First-principles data

We ran PBE0-D3(BJ)//ωB97X-D3(BJ) on the SnH(C2H4) + H⁻ channel of DEA to gaseous SnH2(C2H4) (remark: not checked against measurements) and found that its thermochemical threshold energy at 0 K is 1.88 eV.
We ran r2SCAN-D4//ωB97X-D3(BJ) on the gas-phase dissociative ionization e⁻ + Co(CO)(NO)(NCMe) → Co(NO)(NCMe)⁺ (rearranged) + CO + 2 e⁻ (NCMe: acetonitrile) (remark: not checked against measurements; a ground state's spin is unsure) and found that its thermochemical threshold energy at 0 K is 7.90 eV.
We ran CCSD(T)//ωB97X-D3(BJ) on the gas-phase dissociative ionization e⁻ + AsH2Me → AsH2⁺ + CH3 + 2 e⁻ (remark: not checked against measurements) and found that its thermochemical threshold energy at 0 K is 11.96 eV.
We ran CCSD(T)//ωB97X-D3(BJ) on the gas-phase dissociative ionization e⁻ + CHBr → CBr⁺ + H + 2 e⁻ (remark: a ground state's spin is unsure; spin-contaminated) and found that its thermochemical threshold energy at 0 K is 12.00 eV.
When the InH + F⁻ channel of DEA to gaseous InHF is calculated with B2GP-PLYP-D3(BJ)//ωB97X-D3(BJ) (remark: not checked against measurements), the thermochemical threshold energy at 0 K is 0.20 eV.
When the gas-phase dissociative electron attachment e⁻ + BCl3(OMe2) → BCl2(OMe2) + Cl⁻ is calculated with ωB97M-V//ωB97X-D3(BJ) (remark: not checked against measurements), the thermochemical threshold energy at 0 K is 1.47 eV.
When the gas-phase DI process e⁻ + GaCl2(OH2) → 2e⁻ + GaCl2⁺ + H2O is calculated with CCSD(T)//ωB97X-D3(BJ) (remark: not checked against measurements), the thermochemical threshold energy at 0 K is 8.70 eV.
We ran CCSD(T)//ωB97X-D3(BJ) on the DEA reaction of an isolated Cu(NH2) molecule yielding Cu⁻ and neutral NH2 (remark: not checked against measurements) and found that its thermochemical threshold energy at 0 K is 1.42 eV.
We ran B2GP-PLYP-D3(BJ)//ωB97X-D3(BJ) on the gas-phase dissociative ionization e⁻ + ZnMe(StBu) → ZnMe + StBu⁺ (rearranged) + 2 e⁻ (remark: not checked against measurements) and found that its thermochemical threshold energy at 0 K is 9.82 eV.
We ran CCSD(T)//ωB97X-D3(BJ) on electron-impact cracking of MnH(CO)2 gas to Mn(CO)2⁺ + H + 2e⁻ (remark: not checked against measurements; a ground state's spin is unsure) and found that its thermochemical threshold energy at 0 K is 9.03 eV.
We ran PBE0-D3(BJ)//ωB97X-D3(BJ) on the gas-phase dissociative ionization e⁻ + SiCpH2 → SiH2 + Cp⁺ + 2 e⁻ (remark: not checked against measurements) and found that its thermochemical threshold energy at 0 K is 10.46 eV.
When the NH⁻ + O dissociation channel of electron attachment to an isolated HNO molecule is calculated with CCSD(T)//ωB97X-D3(BJ) (remark: not checked against measurements), the thermochemical threshold energy at 0 K is 4.72 eV.
When the gas-phase dissociative ionization e⁻ + BH(NMe2) → B(NMe2)⁺ + H + 2 e⁻ is calculated with B2GP-PLYP-D3(BJ)//ωB97X-D3(BJ) (remark: not checked against measurements), the thermochemical threshold energy at 0 K is 11.22 eV.
We ran CCSD(T)//ωB97X-D3(BJ) on the LuF2⁻ + F dissociation channel of electron attachment to an isolated LuF3 molecule (remark: not checked against measurements) and found that its thermochemical threshold energy at 0 K is 4.95 eV.
We ran B2GP-PLYP-D3(BJ)//ωB97X-D3(BJ) on the gas-phase dissociative electron attachment e⁻ + Cu(hfac) → Cu + hfac⁻ (hfac: hexafluoroacetylacetonato) (remark: not checked against measurements) and found that its thermochemical threshold energy at 0 K is -0.23 eV.
When the gas-phase dissociative electron attachment e⁻ + Ir(acac)(cod) → Ir(cod)⁻ + acac (acac: acetylacetonato, cod: 1,5-cyclooctadiene) is calculated with B2GP-PLYP-D3(BJ)//ωB97X-D3(BJ) (remark: not checked against measurements), the thermochemical threshold energy at 0 K is 4.90 eV.
We ran ωB97M-V//ωB97X-D3(BJ) on electron-induced dipolar dissociation (DD) of an isolated Mg(SH) molecule into Mg⁺ and [SH]⁻ (remark: not checked against measurements) and found that its thermochemical threshold energy at 0 K is 7.25 eV.
When electron-impact cracking of LuBr3 gas to LuBr2⁺ + Br + 2e⁻ is calculated with B2GP-PLYP-D3(BJ)//ωB97X-D3(BJ) (remark: not checked against measurements), the thermochemical threshold energy at 0 K is 11.46 eV.
When the gas-phase dissociative ionization e⁻ + Li(Me-amd) → Li⁺ + Me-amd + 2 e⁻ (Me-amd: N,N'-dimethylacetamidinato) is calculated with B2GP-PLYP-D3(BJ)//ωB97X-D3(BJ) (remark: not checked against measurements), the thermochemical threshold energy at 0 K is 9.30 eV.
We ran B2GP-PLYP-D3(BJ)//ωB97X-D3(BJ) on the gas-phase dissociative ionization e⁻ + 4-NCC6H4NH2 → C6H6N (SMILES Nc1cc[c]cc1) + CN⁺ + 2 e⁻ (parent molecule: 4-aminobenzonitrile) (remark: this method's mean absolute error is over its lab check's limit) and found that its thermochemical threshold energy at 0 K is 20.15 eV.
When the gas-phase ion-pair formation e⁻ + Cu(acac)(C2H4) → Cu(acac)⁻ + C2H4⁺ + e⁻ (acac: acetylacetonato) is calculated with B2GP-PLYP-D3(BJ)//ωB97X-D3(BJ) (remark: not checked against measurements), the thermochemical threshold energy at 0 K is 11.72 eV.
We ran B2GP-PLYP-D3(BJ)//ωB97X-D3(BJ) on the gas-phase dissociative electron attachment e⁻ + IrF2(NH2) → IrF(NH2) + F⁻ (remark: not checked against measurements; a ground state's spin is unsure; spin-contaminated) and found that its thermochemical threshold energy at 0 K is 0.49 eV.
When the gas-phase ion-pair formation e⁻ + PCl2(NHtBu) → PCl2⁻ + NHtBu⁺ (rearranged) + e⁻ is calculated with B2GP-PLYP-D3(BJ)//ωB97X-D3(BJ) (remark: not checked against measurements), the thermochemical threshold energy at 0 K is 6.68 eV.
When the Si(NH2)3⁻ + H dissociation channel of electron attachment to an isolated SiH(NH2)3 molecule is calculated with ωB97M-V//ωB97X-D3(BJ) (remark: not checked against measurements), the thermochemical threshold energy at 0 K is 3.28 eV.